Calculated properties

DFT-r2SCAN run on Zr3AuN in Cmcm, neutral N vacancy, N-rich finished: defect formation energy = 4.73 eV
DFT-r2SCAN run on TiSnO4 in Cmmm, neutral O vacancy, O-rich finished: defect formation energy = 4.20 eV
DFT-r2SCAN run on IrPt2 in P-3m1, neutral Ir vacancy, Ir-rich finished: defect formation energy = 0.61 eV
DFT-r2SCAN run on antiperovskite Ce₃AlN, neutral v_N, N-rich finished: defect formation energy = 4.10 eV